Simulation summary

1. hexagonal Cd2MnS3 [#186], biaxially strained by +3% in the (11-20) plane: PBE0 (remark: not the ground state) computed band gap E_g 2.44 eV
2. tetragonal W3Cu2 [#139]: PET-OMat-S (machine-learned potential) G_Hill 73.51 GPa, VRH Young's modulus 198.9 GPa, elastic stiffness c11 282.7 GPa, elastic stiffness c12 203.7 GPa, elastic stiffness c13 182.4 GPa, elastic stiffness c33 322.3 GPa